Task: estimate the DFT-r2SCAN result for an In atom (bonded to 5 O; 3.79 Å from the defect) at interstitial H (charge -1; as a hydroxyl; nearest metals In at 2.6 Å, In at 2.6 Å, Ga at 2.7 Å, Ga at 2.8 Å and In at 2.8 Å) in amorphous InGaZnO4 with a low mass density of 5.24 g cm⁻³ (remark: not checked against measurements; a learned potential made the glass; metals trap two of the electrons, and in HSE06 such forms are almost never as stable as charge +1; without the cell's charged background, about 0.2 eV higher per unit of positive charge; with the core hole its sign may differ).
Answer: initial-state In 1s core-level binding energy shift relative to the In average in the defect-free film -0.17 eV and initial-state In 1s core-level binding energy shift relative to the same atom in the defect-free structure -0.10 eV